Computed values

As measured, GaAs (F-43m) has a formation enthalpy of -17 kcal/mol (298 K). Calculations on zinc-blende GaAs (F-43m) with r²SCAN yield an energy of formation of -0.5 eV per atom.
Calculations on ordered ZnGe0.5Si0.5P2 (I-4) with r2SCAN+rVV10 yield an energy of formation of -0.3 eV per atom.
With r²SCAN, we obtain for yttrium oxyborate (Pnma) an energy of formation of -3.5 eV per atom.
Calculations on Hf4ZnPb2 (Cmmm) with r2SCAN+rVV10 yield an energy of formation of -0.1 eV per atom.
Calculations on Zn2Be3Si5N10 (Pc) with r²SCAN yield an energy of formation of -1.2 eV per atom.
Calculations on SrCu2SiS4 (I-42m) with HSE06+D3 yield an energy of formation of -1.1 eV per atom.
Calculations on Ti2MoB4C (R3m) (no spin) with r²SCAN yield an energy of formation of -0.9 eV per atom.
Calculations on In8Ga3AlAs12 (I-4) with HSE yield an energy of formation of -0.4 eV per atom.
Calculations on Ti9Ru15Ge8 (Amm2) with r²SCAN yield an energy of formation of -0.7 eV per atom.
With r2SCAN+rVV10, we obtain for YTeCl (Pnma) an energy of formation of -2.0 eV per atom.
With r2SCAN+rVV10, we obtain for CsInSb (C2/m) an energy of formation of -0.5 eV per atom.
With r²SCAN, we obtain for Cu2CdO4 (I41/a) an energy of formation of -0.9 eV per atom.